First-principles data

| Compound | Functional | Remark | Result |
|---|---|---|---|
| a-Al₀.₅₂Ca₀.₃₅Si₀.₁₃Ox | r2SCAN+rVV10 | a learned potential made the glass | mean Z*_Al 2.59 e; mean Z*_Ca 2.33 e; mean Z*_O -1.84 e; mean Z*_Si 3.02 e |
| amorphous Al51La33Ta16 oxide | r2SCAN+rVV10 | a learned potential made the glass | mean Z*_Al 2.79 e; mean Z*_La 4.08 e; mean Z*_O -2.18 e; mean Z*_Ta 5.27 e |
| amorphous Si56Ge24Mg20 oxide | r2SCAN+rVV10 | a learned potential made the glass | mean Z*_Ge 3.23 e; mean Z*_Mg 2.03 e; mean Z*_O -1.65 e; mean Z*_Si 3.21 e |
| amorphous Si51B34Ge15 oxide | r2SCAN+rVV10 | a learned potential made the glass; the cells have voids | mean Z*_B 2.17 e; mean Z*_Ge 3.18 e; mean Z*_O -1.56 e; mean Z*_Si 3.23 e |
| amorphous Ge43Se36Te21 | r2SCAN+rVV10 | a learned potential made the glass | mean Z*_Ge 2.29 e; mean Z*_Se -1.92 e; mean Z*_Te -1.39 e |
| a-Ge–As–Se (26 at.% Ge, 15 at.% As and 59 at.% Se) | r2SCAN+rVV10 | a learned potential made the glass | mean Z*_As 1.04 e; mean Z*_Ge 2.34 e; mean Z*_Se -1.29 e |
| a-La₀.₅₈Si₀.₄₂Ox | r2SCAN+rVV10 | a learned potential made the glass | mean Z*_La 4.03 e; mean Z*_O -2.14 e; mean Z*_Si 3.17 e |
| a-Hf₀.₄₆Al₀.₂₅Zr₀.₁₇Si₀.₁₂Ox | r2SCAN+rVV10 | a learned potential made the glass | mean Z*_Al 3.04 e; mean Z*_Hf 4.86 e; mean Z*_O -2.27 e; mean Z*_Si 3.52 e; mean Z*_Zr 4.96 e |
| a-Bi₀.₅Ta₀.₅Ox | r2SCAN+rVV10 | a learned potential made the glass | mean Z*_Bi 4.24 e; mean Z*_O -2.60 e; mean Z*_Ta 6.06 e |
| a-Al₀.₅₅Si₀.₂₆B₀.₁₉Ox | r2SCAN+rVV10 | a learned potential made the glass | mean Z*_Al 2.75 e; mean Z*_B 2.16 e; mean Z*_O -1.69 e; mean Z*_Si 3.17 e |
| a-Ge–Sb–S (31 at.% Ge, 11 at.% Sb and 58 at.% S) | r2SCAN+rVV10 | a learned potential made the glass | mean Z*_Ge 2.38 e; mean Z*_S -1.69 e; mean Z*_Sb 2.51 e |
| a-Ta₀.₅₆Pb₀.₂₉Ti₀.₀₈Ge₀.₀₇Ox | r2SCAN+rVV10 | a learned potential made the glass | mean Z*_Ge 3.92 e; mean Z*_O -2.47 e; mean Z*_Pb 3.22 e; mean Z*_Ta 5.88 e; mean Z*_Ti 4.62 e |
| amorphous Ta74Zr21Si5 oxide | r2SCAN+rVV10 | a learned potential made the glass | mean Z*_O -2.44 e; mean Z*_Si 4.21 e; mean Z*_Ta 6.02 e; mean Z*_Zr 5.34 e |
| amorphous zirconium titanium oxide (Ti/(Zr+Ti) = 0.39) | r2SCAN+rVV10 | a learned potential made the glass | mean Z*_O -2.61 e; mean Z*_Ti 5.06 e; mean Z*_Zr 5.39 e |
| amorphous Zr70Y21Hf9 oxynitride with 8% N | r2SCAN+rVV10 | a learned potential made the glass | mean Z*_Hf 5.02 e; mean Z*_N -3.21 e; mean Z*_O -2.59 e; mean Z*_Y 3.92 e; mean Z*_Zr 5.06 e |
| a-B₀.₃₀₁C₀.₆₉₉:H (7 at.% H, 3.063 g/cm3) | r2SCAN+rVV10 | a learned potential made the glass; the glass is under strong stress | mean Z*_B 0.98 e; mean Z*_C -0.42 e; mean Z*_H -0.15 e |